First-principles data

When Ru at the Σ9 symmetric tilt GB in fcc Ir with boundary plane (221) and tilt axis [1-10] (with 1.13 solute atoms per square nanometre) is calculated with RPBE (remark: the same calculation in r2SCAN missed its lab check), the minimum segregation energy over all sites, relative to the most stable bulk Ir site (negative if bound) is -0.05 eV.
We ran DFT-PBEsol on C hopping along the Ir/TiN coincidence interface (Ir(111) ∥ TiN(111), Ti-terminated) (commensurate 16:13 interface supercell, rotated 13.9°, TiN strained 0.8%/0.8%) (remark: the same calculation in r2SCAN missed its lab check; an idealized interface; metastable, as the host can rebuild around the defect) and found that its segregation energy, E$_{seg}$, with respect to the most stable bulk site in Ir (negative for attraction) is -2.19 eV.
We ran DFT-PBEsol on oxygen diffusion along the CSL heterointerface of Ir(111) and Al-terminated α-phase Al$_2$O$_3$(0001) (commensurate 3:1 interface supercell, rotated 30°, Al$_2$O$_3$ strained -1.1%/-1.1%) (remark: the same calculation in r2SCAN missed its lab check; an idealized interface; the cell's two interfaces act on each other across the thin layer) and found that its segregation energy, E$_{seg}$, with respect to the most stable bulk site in Ir (negative for attraction) is -1.86 eV.
When B hopping along the coincidence-site interface of Ir(111) with Si-terminated cubic 3C-SiC(111) (commensurate 4:3 interface supercell, rotated 30°, SiC strained 1.9%/1.9%) is calculated with DFT (r2SCAN) (remark: this method missed its lab check; an idealized interface), the segregation energy, E$_{seg}$, with respect to the most stable bulk site in Ir (negative for attraction) is -1.20 eV.
We ran DFT-PBEsol on N diffusion along the coincidence interface of Ir(111) with N-terminated wurtzite AlN(000-1) (matched at 4:3 surface cells, rotated by 30°, AlN strained by 1% and 1%) (remark: the same calculation in r2SCAN missed its lab check; an idealized interface) and found that its segregation energy, E$_{seg}$, with respect to the most stable bulk site in Ir (negative for attraction) is -1.90 eV.